Compound  System  Method  Computed smallest direct gap [eV]  expt.
wurtzite zinc monosulfide  at 8 gigapascals  hybrid DFT (HSE06)  3.954  ZnS (2H, P63mc) at ambient pressure: band gap 3.91 eV (2 K, gap at Gamma)